Computed values

Calculations on a Ga atom (neighbours O at 1.84, 1.85 and 1.87 Å; nearest metal Ga at 2.75 Å; 1.77 Å from the defect) with the most spin in its sphere at an O vacancy (charge +1; the missing O was bonded to 2 In and 2 Ga; nearest metals Ga at 1.8 Å, In at 2.1 Å, In at 2.2 Å, Ga at 2.5 Å and Ga at 3.8 Å) in amorphous oxide of In and Ga in the atomic ratio 1:2 with r2SCAN meta-GGA (remark: not checked against measurements; a learned potential made the glass; this method's Ga and In couplings were 30 to 70% too small in two measured radicals; the isotropic part lacks core polarization; this form is never the stable one in HSE06) yield an isotropic hyperfine parameter for ⁶⁹Ga of 1495 MHz, a smallest-magnitude principal component of the ⁶⁹Ga HFC tensor of 1430 MHz, an intermediate-magnitude principal value of the ⁶⁹Ga hyperfine tensor of 1436 MHz and a gallium-69 principal hyperfine parameter A of largest magnitude of 1618 MHz.